LDA on r2SCAN+rVV10 geometries gives a free-standing (010) film of 6 cation layers cut from polar orthorhombic (Pca21) HfO2 (polar axis c, 2×1 cell, bare, doped with 2 Al for Hf and 1 O vacancy per 53 Å² cell, dopants in the second cation layer at the face with the higher vacuum level before doping) (remark: the same calculation in r2SCAN+rVV10 missed its lab check; the doped film is only metastable with the dopants in the middle) a dopant segregation energy referenced to the central layers of the film (negative values favour segregation) of -0.083 eV per Al.